First-principles data

With r2SCAN meta-GGA, we obtain for the B–B interstitial–interstitial complex in cubic copper (Cu) [No. 225] (108-site supercell, 3.96 Å apart, sharing 1 host neighbour, each B beside 6 Cu) a change in the relaxation volume on pairing of 0.3 Å³, a largest displacement of a host atom of 0.32 Å, a Bader charge of B of -0.27 e and a shortest B-Cu distance of 1.91 Å.